First-principles data

Formula, Space group, Case, Method, Remark, Result
"GeSe(001)/InS(100) interface, coincidence cell 2", -, -, r²SCAN+rVV10 with HSE06 band edges, -, valence band offset of GeSe with respect to InS 0.794 eV; conduction band offset of GeSe with respect to InS 0.238 eV
HfNI on Mo0.75W0.25S2, -, -, r²SCAN+rVV10 with HSE06 band edges, -, conduction band offset of HfNI with respect to Mo0.75W0.25S2 0.204 eV
Ba4As2O(001)/La2SiO5(100), -, -, r²SCAN+rVV10, -, work of interfacial separation 1.24 J m⁻²; shortest distance across the interface 2.72 Å; interface dipole potential 0.337 eV
Ag3Sn(100)/Ta3I7(110) interface, -, -, r²SCAN+rVV10 with HSE06 band edges, this method failed a lab check: a barrier's change between two metals on one substrate, Schottky barrier to the conduction band 0.416 eV; Schottky barrier to the valence band 0.827 eV
Mg(0001)/TiGa3(001), -, -, r²SCAN+rVV10, -, work of interfacial separation 2.04 J m⁻²; shortest distance across the interface 2.76 Å; work function of Mg minus that of TiGa3 -0.497 eV
hexagonal BN(0001)/WSe2(0001), -, -, r²SCAN+rVV10, -, work of interfacial separation 0.354 J m⁻²; shortest distance across the interface 3.47 Å; interface dipole potential -0.211 eV
Zn(0001) on La2O3(0001) (A-type sesquioxide structure), -, -, r²SCAN+rVV10 with HSE06 band edges, -, Schottky barrier to the conduction band 2.03 eV
Cu2MgSiSe4(010)/CuGaSe2(101), -, -, r²SCAN+rVV10, -, work of interfacial separation 0.276 J m⁻²; shortest distance across the interface 2.41 Å; interface dipole potential -0.211 eV
NiSi2(111)/WS2(0001) interface, -, -, r²SCAN+rVV10 with HSE06 band edges, this method failed a lab check: a barrier's change between two metals on one substrate, Schottky barrier to the conduction band 0.524 eV; Schottky barrier to the valence band 0.980 eV
Ca3Ti on amorphous HfSiO4, -, -, r2SCAN, a learned potential made the glass; this method failed a lab check: effective work function on HfO₂, effective work function 3.76 eV
CdCN2(01-12)/YF3(010) interface, -, -, r²SCAN+rVV10 with HSE06 band edges, -, valence band offset of CdCN2 with respect to YF3 4.62 eV; conduction band offset of CdCN2 with respect to YF3 -2.10 eV
Ni3FeSe4, P-3m1, -, r2SCAN, -, maximum local magnetic moment 3.26 μB; net magnetization 0.179 T; magnitude of the spin polarization at the Fermi level 69 %
"Pm-3m CoAl(110) on P-4m2 Ga2AsP(100) [zincblende (110)], fit 3", -, -, r²SCAN+rVV10, this method failed a lab check: work of separation, work of interfacial separation 2.09 J m⁻²
vertical ZrSeS/MoSeTe heterostructure of monolayers, -, -, r²SCAN+rVV10, "unreliable, as it has next to no gap", adhesion energy 15.7 meV/Å²; interlayer separation 3.61 Å; interface dipole energy 0.212 eV
HoN(100)/BaSiF6(11-20) interface, -, -, r²SCAN+rVV10 with HSE06 band edges, 4f levels left out, valence band offset of HoN with respect to BaSiF6 6.70 eV; conduction band offset of HoN with respect to BaSiF6 -2.78 eV
Mg2CdSe3, Cc, (010) surface, r2SCAN, -, ionisation energy 6.44 eV
ZnIn2Se4(100)/AlInP2(100) [zincblende (110)], -, -, r²SCAN+rVV10, -, work of interfacial separation 0.705 J m⁻²; shortest distance across the interface 2.37 Å; interface dipole potential 0.595 eV
CdBeS2, Pna21, -, an estimate of the branch point (r²SCAN), -, charge neutrality level above the VBM 1.66 eV
"Ti(10-11)/MgMoN2(10-10) interface, coincidence cell 2", -, -, r²SCAN+rVV10 with HSE06 band edges, this method failed a lab check: a barrier's change between two metals on one substrate, Schottky barrier to the conduction band 1.16 eV; Schottky barrier to the valence band 0.120 eV
Xe(110)/CuInS2(110), -, -, r²SCAN+rVV10, -, work of interfacial separation 0.139 J m⁻²; shortest distance across the interface 3.37 Å; interface dipole potential -0.503 eV
Fd-3m SrPd2(100) on R-3m NaLuS2(10-14), -, -, r²SCAN+rVV10 with HSE06 band edges, this method failed a lab check: a barrier's change between two metals on one substrate, Schottky barrier to the conduction band 0.655 eV; Schottky barrier to the valence band 2.59 eV
bilayer PtI2, -, -, r²SCAN+rVV10, this method failed a lab check: normal stiffness, interlayer normal stiffness 47.3 GPa/nm
Zn on AlP(110), -, -, r²SCAN with HSE06 band edges, this method failed a lab check: a barrier's change between two contacts on one III–V crystal; this method failed a lab check: a barrier's change between two nitrides or other such compounds on Si or Ge, Schottky barrier to the conduction band 0.860 eV; Schottky barrier to the valence band 1.40 eV
vertical ZrNBr/MoSi2N4 heterostructure of monolayers, -, -, r²SCAN+rVV10 with HSE06 band edges, this method failed a lab check: barrier for holes, valence band offset of MoSi2N4 with respect to ZrNBr 1.05 eV